Computed values

formula; space group; method; result
LiCeCuCl6; No. 2; hybrid DFT (HSE06); calculated least direct gap 1.41 eV
TlThCl5; No. 71; DFT (r2SCAN); r2SCAN gap without the coupling 4.23 eV